Computed values

With LDA, we obtain for polar orthorhombic (Pca21) HfO₂ with In on 6.25% of the cation sites and compensating vacancies on 1.56% of the O sites ((001) thin film, in-plane biaxial strain +2%, one Hf₃₀In₂O₆₃ quasirandom supercell, homogeneous ferroelectric switching along the polar/spacer layer-exchange path) (remark: the same calculation in r2SCAN+rVV10 missed its lab check; real films switch at far lower fields) an Ec (intrinsic, max. path slope, forward) of 35.8 MV/cm and a homogeneous-switching coercive field from the path's steepest slope, backward of 39.0 MV/cm.
Calculations on B trapped at a vacancy of W in WN (Pm-3m) (B next to 3 N) with r2SCAN yield an energy quantum of the softest of the three localised boron vibrations with the host held fixed of 65 meV, an intermediate ħω of the three localized B modes in a rigid host lattice of 98 meV and a highest of the three localised-mode energies of boron (frozen host) of 133 meV.